Simulation summary

We ran HSE06 with spin-orbit coupling on ordered Ge₀.₁₂₅Si₀.₈₇₅O₂ [P3₁21, trigonal] and found that its SOC-induced band gap narrowing (HSE06) is 0.00 eV.
We ran HSE06 with spin-orbit coupling on BaMg₅Bi₄ [P3̄m1, trigonal] and found that its SOC-induced band gap narrowing (HSE06) is 0.59 eV.
When LaCF [C2/m, monoclinic] is calculated with HSE06 with spin-orbit coupling, the SOC-induced band gap narrowing (HSE06) is 0.00 eV.